Calculated properties

When La2 Li1 Mg1 Ru2 Si4 (C222) (+3% biaxial strain in the (001) plane, other dimensions held) is calculated with HSE06, the density of states within about 0.2 eV of the Fermi level is 0.563 states/eV per atom, the energy relative to the unstrained cell is 23.03 meV/atom and the mean in-plane stress, positive in tension is 6.217 GPa.
We ran r2SCAN on Ir1 Ti8 (I4/mmm) (at 12 GPa) and found that its lattice constant a is 9.595 Å, its lattice constant c is 2.978 Å, its density is 6.966 g/cm³ and its mean distance to the nearest neighbour is 2.668 Å.
We ran vdW-DF3-opt2 on Ba3 Bi1 Na3 Sb2 (P-62m) (at 3 GPa) and found that its mean electron mass is 0.22 electron masses.
When rutile WO$_2$ (at 1.5 GPa) is calculated with HSE06, the density of states within about 0.2 eV of the Fermi level is 0.148 states/eV per atom.
We ran MGGAC on Be4 Hg3 S3 Te4 (R3m) and found that its density of states within about 0.4 eV of the Fermi level is 0.047 states/eV per atom.
We ran HSE06+BSE on reidite (ZrSiO4) (I41/a) and found that its binding energy of the lowest direct exciton is 0.786 eV, its energy of the lowest bright exciton is 5.358 eV, its onset of strong absorption (10 per μm) is 5.226 eV, its reflectance at 589 nm is 12.79 % and its refractive index at 589 nm is 2.114. Experiment gives ZrSiO4 (zircon, I41/amd) a refractive index of 1.93 (at 589 nm, single value listed).
When Ru3AgCu4 (Cm) is calculated with r2SCAN, the volume is 13.2 Å³ per atom.
When CuSc2AlO5 (P3m1) is calculated with r²SCAN+rVV10, the energy of formation is -2.84 eV per atom.
When Co1 Pt1 Se4 (C2/m) is calculated with PET-OMat-S (machine-learned potential) (remark: doubtful: it includes the strain energy of another functional's geometry), the energy of formation is -0.33 eV per atom.
We ran PET-MAD-S 1.6 (machine-learned potential) on Be1 Hg2 Te4 Zn1 (R3m) and found that its elastic constant C44 is 16.79 GPa, its Poisson's ratio (Hill average) is 0.316, its longitudinal speed of sound in a polycrystal is 3.182 km/s, its transverse speed of sound in a polycrystal is 1.652 km/s and its elastic Debye temperature is 176.3 K.
When ErP (Fm-3m) (+1.2% biaxial strain in the (110) plane) is calculated with PET-OMat-S (machine-learned potential) (remark: not the ground state), the energy relative to the unstrained cell is 3.480 meV/atom and the mean in-plane stress, positive in tension is 2.080 GPa.
We ran MS-PBEl on chalcopyrite CuBSe$_2$ (at 6 GPa) and found that its mean electron mass is 0.41 electron masses.
When C$_4$H$_4$N$_8$ (P2$_1$/c) is calculated with rVV10 (remark: doubtful), the hole mass (harmonic mean over directions) is 3.442 m_e.
When Ba1 Hg1 P2 Sr1 (Cmc2$_1$) is calculated with GLLB-SC, the hole mass (harmonic mean over directions) is 0.327 m_e.
When Co9 Fe7 (I4/mmm) is calculated with EAM (force field), the lowest optical phonon at the zone centre (negative if imaginary) is 92.10 cm⁻¹.
When ordered HgSe$_{0.25}$S$_{0.25}$Te$_{0.5}$ (I-4) is calculated with SevenNet-l3i5 (machine-learned potential), the energy of formation is -0.15 eV per atom.
When Mn3 Mo1 Se4 (P-43m) is calculated with r2SCAN (remark: doubtful), the density is 4.893 g/cm³, the mean distance to the nearest neighbour is 2.516 Å, the lattice constant a is 5.806 Å and the mean distance from the Se site to its 4 nearest neighbours is 2.517 Å.
We ran optB86b-vdW on HfPdAgAl (P-42m) (remark: doubtful: it includes the strain energy of another functional's geometry) and found that its energy of formation is -0.48 eV per atom.
We ran r2SCAN on ordered Sn$_{0.5}$Ge$_{0.5}$O$_2$ (Cmmm) and found that its volume is 10.7 Å³ per atom.
We ran PBEsol on Fe2Ag3Ge (P63/mmc) and found that its volume is 16.1 Å³ per atom.
We ran SevenNet-0 (machine-learned potential) on C2 In2 Ti1 V3 (P3m1) (remark: without LO-TO splitting) and found that its top optical phonon is 528 cm⁻¹.
We ran r²SCAN+D3(BJ) on F2 O6 P2 Ti1 (P-3m1) (remark: doubtful) and found that its hole mass (harmonic mean over directions) is 1.912 m_e.
When α-quartz GeO2 (P3121) (+1.5% uniaxial strain along [1-100]) is calculated with ωB97X, the theoretical smallest direct gap is 10.61 eV. As measured, unstrained GeO2 (hexagonal, quartz type, P3121) has a band gap of 6.6 eV.
When In6 Si1 Sr2 (P-3m1) is calculated with r2SCAN, the density is 6.063 g/cm³, the mean distance to the nearest neighbour is 3.004 Å, the lattice constant a is 6.676 Å, the lattice constant c is 6.332 Å and the mean distance from the Si site to its 6 nearest neighbours is 2.865 Å.
When La1 Lu2 Nb1 O7 (Cmcm) is calculated with r²SCANh, the theoretical smallest direct gap is 4.236 eV.
We ran OFR2 on Ga2 Ge1 N1 (P6$_3$/mmc) and found that its volume is 13.8 Å³ per atom.
When Br3 Cs2 I2 Tl3 (C2/m) is calculated with LAK, the mean electron mass is 0.97 electron masses.
When Bi4 Cd1 Pd3 Sr2 (P-4m2) is calculated with MS-B86bl, the theoretical band gap is 0.00 eV.
When Mo5 Ta1 Ti1 W1 (I4mm) is calculated with LDA (remark: doubtful: it includes the strain energy of another functional's geometry), the energy of formation is -0.13 eV per atom.
We ran r2SCAN on Pb3 S5 Zn2 (I4/mmm) and found that its energy of formation is -0.60 eV per atom.
When Fe1 Rh4 Sn2 Zn1 (P4/mmm) is calculated with HSE06 (remark: not the ground state), the theoretical band gap is 0.00 eV.
When Bi2 Sb4 Se1 Te8 (Cm) (+2.4% biaxial strain in the (001) plane) is calculated with TPSSh, the theoretical smallest direct gap is 0.459 eV.